## a-SiO2 (4.1 OH/nm²), band of the O-H stretch of hydrogen-bonded OH bonded to Si (one mode per cell) at the reacting site after the step O-H* + (O)2Hf(NEtMe)2* → (O)3Hf(NEtMe)* + HNEtMe (earlier: Hf(NEtMe)4 binds at O-H and loses NEtMe as HNEtMe, then the grafted group loses NEtMe as HNEtMe to another O-H), simulation cell of 1.5 nm²
r2SCAN+rVV10 results
remark: not checked against measurements; one small patch, and a learned potential made the glass; the product may have lower forms
infrared intensity (per cell, field normal to the surface): 4.1 km/mol

## a-InGaZnO4 (6.9 OH/nm²), band of the bend of OH bonded to Ga and In (the higher in wavenumber of 2 such; one mode per cell) at the reacting site before the step O-H* + O-MoO2Cl* → (O)2MoO2* + HCl (earlier: MoO2Cl2 binds at O-H and loses Cl as HCl), simulation cell of 1.2 nm²
rev-vdW-DF2 results
remark: not checked against measurements; one small patch, and a learned potential made the glass
infrared intensity (per cell, field normal to the surface): 0.4 km/mol

## Si(111) with a full monolayer of OH groups in on-top sites, band of the Si-O stretch of OH bonded to Hf and Si (2 modes per cell) at the reacting site after the step O-H* + HfCl4 → O-HfCl3* + HCl, simulation cell of 1.2 nm²
DFT (PBEsol) results
remark: not checked against measurements; an idealized termination; the product may have lower forms; rough, from few k-points
infrared intensity (per cell, summed over both in-plane directions): 170 km/mol

## β-Si3N4(0001) with 6.0 NH2/nm² and 6.0 NH/nm², band of the N-H stretch of hydrogen-bonded NH bonded to two B and Si (one mode per cell) at the reacting site after the step N-H* + B2H6 → N-B2H5* + H2, simulation cell of 1.5 nm²
r2SCAN+rVV10 results
remark: not checked against measurements; the product may have lower forms
infrared intensity (per cell, field normal to the surface): 75 km/mol